[LAK on r2SCAN geometries] a-InGaZnO4 (low density, 4.75 g/cc), Ga atom (bonded to 5 O; 3.14 Å from the defect) at an O vacancy holding one H (charge -1; as H on metal; the missing O was bonded to 1 In, 1 Ga and 2 Zn; nearest metals Zn at 1.7 Å, Ga at 2.0 Å, Zn at 2.3 Å, In at 2.5 Å and Zn at 3.2 Å) (remark: such values missed their lab check; a learned potential made the glass; it may ionize in a larger cell; metals trap two of the electrons, and in HSE06 such forms are almost never as stable as charge +1; the sign means little, as η is near 1): ⁷¹Ga quadrupolar coupling constant C_Q = -12.8 MHz